Calculated properties

triply charged cation [Co(NH3)3(H2O)3]³⁺ in water, singlet with an octahedral ligand arrangement by B3LYP-D4/C-PCM with no outer waters (remark: a species may have a lower form) => bond length d(Co–N_ammonia) 1.925 Å, Co–O(water) bond distance 1.974 Å